{"compound": "YTaO4 (yttrium tantalate)", "space_group": "Cmmm, No. 65", "method": "PBE", "hole mass (harmonic mean over directions) [m_e]": 2.372}